Calculated properties

With rev-vdW-DF2, we obtain for adsorbed AlH2(Me-amd) on cobalt (0001) (Me-amd: N,N'-dimethylacetamidinate) a d_max(Al-H) within the adsorbate of 1.88 Å.